Simulation summary

* ordered Mg$_{0.5}$Hg$_{0.5}$Te (space group Pmn2$_1$): r²SCAN enthalpy of formation -0.61 eV/atom